## F_O in a-InGaZnO₄, mean over 3 sites with 2 In + 1 Ga + 1 Zn around the replaced O
HSE06 results
remark: a learned potential made the glass; not checked against measurements
reaction energy of filling the O vacancy (negative if favourable) (from ½F2, charge 0 when empty and +1 when filled, Fermi level at the conduction band minimum): -4.55 eV
reaction energy of filling the O vacancy (negative if favourable) (from ½F2, charge +2 when empty and +1 when filled, Fermi level at the conduction band minimum): -4.73 eV